DFT results

crystal	symmetry	theory	remark	heat of formation [eV/atom]
Mo₂N₄TaW	Amm2, No. 38	GGA-PBEsol	-	-0.67
Hf₂RhRu	Fm-3m, No. 225	GGA-PBEsol	-	-0.77
CeSeH	P63/mmc	r²SCAN	-	-1.62
La5TiIn2N2	I4/mmm	HSE	-	-0.89
Al₇Bi₂P₃Sb₂	R3m, No. 160	PET-OMAD-S (machine-learned potential)	-	-0.16
Be5Ti	P6/mmm	rSCAN	-	-0.23
PtSiTi	F-43m, No. 216	HSE	doubtful: it includes the strain energy of another functional's geometry	-1.12
ordered TiTa₀.₅Nb₀.₅N₂	P3m1, No. 156	HSE	doubtful: it includes the strain energy of another functional's geometry	-1.12
Hf₂Se₄Te₂Zr	P3m1, No. 156	optB88-vdW	-	-1.30
K2HOCl	P21/m	SCAN+rVV10	doubtful: it includes the strain energy of another functional's geometry	-1.80
ScPd2Al3	P6/mmm	AM05	doubtful: it includes the strain energy of another functional's geometry	-0.76
Mg3CuGa2Al3	P-62m	r²SCAN+SOC	-	-0.17
AgInSeTe	Cc	r²SCAN+rVV10	doubtful: it includes the strain energy of another functional's geometry	-0.40
kesterite CdCu₂GeS₄	I-4, No. 82	HSE	-	-0.53
Ba₂GeMg₃	R-3m, No. 166	r²SCAN	-	-0.23
MoNiTi	I4mm, No. 107	SevenNet-0 (machine-learned potential)	-	-0.28